compound; space group; functional; total magnetic moment allowing for noncollinear order [μB per formula unit]
FeKS2; C2/c; r2SCAN, by a search for non-collinear orders; 0.00